Calculated properties

ZnAl2Te4 [I-4] / r2SCAN+rVV10 / energy offset between the first and second valence bands: 0.00 eV
C8H4Cu3N7 [C2/c, No. 15] / r2SCAN+rVV10 / energy offset between the first and second valence bands: 0.00 eV
C10H10Br2CdN2S2 [Fdd2, No. 43] / r2SCAN+rVV10 / energy offset between the first and second valence bands: 0.00 eV
Ta2O5 [Pmma, No. 51] / DFT-r2SCAN / energy offset between the first and second valence bands: 0.18 eV
LiAg3Br4 [I-42m, No. 121] / r2SCAN+rVV10 / energy offset between the first and second valence bands: 0.00 eV
LiIn(CO3)2 [R-3, No. 148] / DFT-r2SCAN / energy offset between the first and second valence bands: 0.01 eV
Cu3AsS4 [Pmn21] / DFT-r2SCAN / energy offset between the first and second valence bands: 0.01 eV
K2Sb2(SO4)F6 [P21/c, No. 14] / DFT-r2SCAN / energy offset between the first and second valence bands: 0.00 eV
Li7VAs4 [C2/c, No. 15] / DFT-r2SCAN / energy offset between the first and second valence bands: 0.03 eV
CaGa2I6 [R3, No. 146] / r2SCAN+rVV10 / energy offset between the first and second valence bands: 0.62 eV
In2WO6 [Pnnm, No. 58] / DFT-r2SCAN / energy offset between the first and second valence bands: 0.00 eV
Tl2HoErSe4 [P2/m, No. 10] / r2SCAN+rVV10 / energy offset between the first and second valence bands: 1.00 eV